layered hexagonal (held flat) GaN with Zn on 8.33% of the cation sites and Si on 8.33% of the cation sites, stress-free, one quasi-random Ga40Zn4Si4N48 cell by HSE06 on r2SCAN+rVV10 geometries (remark: not checked against measurements) -> ΔE_VBM with respect to the wurtzite phase (aligned at anion sites) 0.14 eV, shift of the conduction band minimum from its wurtzite-phase value, referenced to the anions -0.04 eV
planar-constrained hexagonal h-Al0.67Sc0.33N doped with Ti on 6.25% of cation sites and charge-balanced by 2.08% cation vacancies, zero external stress, random alloy modelled by one Al28Sc16Ti3N48 SQS by HSE06 on r2SCAN+rVV10 geometries (remark: not checked against measurements) -> ΔE_VBM with respect to the wurtzite phase (aligned at anion sites) 0.63 eV, shift of the conduction band minimum from its wurtzite-phase value, referenced to the anions -0.53 eV
layered hexagonal phase of ZnO containing lithium at 16.7% and boron at 16.7% of the cation sites, constrained to stay flat, zero external stress, random alloy modelled by one Zn32Li8B8O48 SQS by HSE06 on r2SCAN+rVV10 geometries (remark: not checked against measurements) -> ΔE_VBM with respect to the wurtzite phase (aligned at anion sites) 0.09 eV, shift of the conduction band minimum from its wurtzite-phase value, referenced to the anions -0.09 eV
rock salt AlN with compensating vacancies on 4.17% of the cation sites and compensating vacancies on 4.17% of the N sites, stress-free, Al46N46 cell by HSE06 on r2SCAN+rVV10 geometries (remark: not checked against measurements) -> ΔE_VBM with respect to the wurtzite phase (aligned at anion sites) -0.16 eV, shift of the conduction band minimum from its wurtzite-phase value, referenced to the anions -0.50 eV
planar-constrained hexagonal h-Al0.75Sc0.25N with 33.3% of the cations replaced by Ga, zero external stress, random alloy modelled by one Al20Ga16Sc12N48 SQS by HSE06 on r2SCAN+rVV10 geometries (remark: not checked against measurements) -> ΔE_VBM with respect to the wurtzite phase (aligned at anion sites) 1.10 eV, shift of the conduction band minimum from its wurtzite-phase value, referenced to the anions -0.07 eV
layered hexagonal (held flat) GaN with Sc on 20.8% of the cation sites, stress-free, one quasi-random Ga38Sc10N48 cell by HSE06 on r2SCAN+rVV10 geometries (remark: not checked against measurements) -> ΔE_VBM with respect to the wurtzite phase (aligned at anion sites) 0.80 eV, shift of the conduction band minimum from its wurtzite-phase value, referenced to the anions -0.08 eV
rock salt Al0.67Sc0.33N with Mg on 8.33% of the cation sites and Ti on 8.33% of the cation sites, stress-free, one quasi-random Al24Sc16Ti4Mg4N48 cell by HSE06 on r2SCAN+rVV10 geometries (remark: not checked against measurements) -> ΔE_VBM with respect to the wurtzite phase (aligned at anion sites) 0.72 eV, shift of the conduction band minimum from its wurtzite-phase value, referenced to the anions -0.70 eV
Gd-doped zinc-blende GaN (50% of cations replaced), zero external stress, random alloy modelled by one Ga24Gd24N48 SQS by HSE06 on r2SCAN+rVV10 geometries (remark: not checked against measurements; 4f levels left out) -> ΔE_VBM with respect to the wurtzite phase (aligned at anion sites) 0.00 eV, shift of the conduction band minimum from its wurtzite-phase value, referenced to the anions -0.16 eV